DFT results

Br3 Hf2 I1 Se4 (P1) / HSE06+D3(BJ) / mean electron effective mass 0.54 electron masses
Br2 Ca1 I4 Th1 (C2) / rev-vdW-DF2 / mean electron effective mass 1.38 electron masses
Cu2 Ga2 S3 Se1 (C2) / DFT (PBEsol) / mean electron effective mass 0.10 electron masses
YSc5WO12 (P1) / r²SCAN+rVV10 (remark: doubtful) / mean electron effective mass 4.29 electron masses
Ba1 Mg1 Se1 Te1 (Pm) / DFT (PBEsol) (remark: doubtful) / mean electron effective mass 0.54 electron masses
CsNaLiSb (R3m) / DFT-LDA (remark: doubtful: the gap is so narrow that the bands may be inverted) / mean electron effective mass 0.10 electron masses
Na2 S4 Sn1 Th1 (P2/m) / vdW-DF-cx / mean electron effective mass 0.99 electron masses
As4 Cs3 H4 Rb1 (P1) / DFT (PBEsol) (remark: doubtful: it relaxed to a cell whose proportions differ from the given one's by over 8%) / mean electron effective mass 0.41 electron masses
Al4 As2 N1 P1 (R3m) / hybrid DFT (HSE06) / mean electron effective mass 0.17 electron masses
Br6 In1 Mg1 Rb1 (P312) / optPBE-vdW / mean electron effective mass 0.58 electron masses
Mg1 Pb2 S3 (P-3m1) / GLLB-SC / mean electron effective mass 0.32 electron masses
Rb2HfBrI5 (I4mm) / AM05 (remark: doubtful) / mean electron effective mass 1.08 electron masses
Pb5HgS6 (P-3m1) / hybrid DFT (HSE06) / mean electron effective mass 0.19 electron masses
In3GaSb4 (P-4m2) / mTASK (remark: doubtful: the gap is so narrow that the bands may be inverted) / mean electron effective mass 0.02 electron masses
Ca4SbCl5 (Immm) / DFT (PBEsol) (remark: doubtful) / mean electron effective mass 0.42 electron masses
Cd1 Pb3 S2 Se2 (R3m) / DFT (PBEsol) (remark: doubtful) / mean electron effective mass 0.14 electron masses
As4 Mg1 Na2 Rb2 Zn3 (Fmm2) / mBJ / mean electron effective mass 0.23 electron masses
ordered PbS0.8Se0.2 (I4/mmm) / DFT (r2SCAN) / mean electron effective mass 0.17 electron masses
Al4 In1 P4 Sb1 (I-4) / rev-vdW-DF2 (remark: doubtful) / mean electron effective mass 0.34 electron masses
Cs3PS3 (R3m) / TPSS / mean electron effective mass 0.75 electron masses
Ag1 Hg2 S1 Sc1 Se3 (Cm) / r²SCAN+rVV10 / mean electron effective mass 0.24 electron masses
Al2 Ga3 In1 N6 (P3m1) / r²SCAN+D4 / mean electron effective mass 0.23 electron masses
Au1 Cl1 Cs2 (Cmcm) / DFT (r2SCAN) / mean electron effective mass 0.76 electron masses
AsSe3S2F (P1) / DFT-LDA / mean electron effective mass 0.60 electron masses